Simulation summary

## Sc4Al2N [I4/mmm]
r2SCAN+rVV10 results
net spin moment: 0.00 μ_B/atom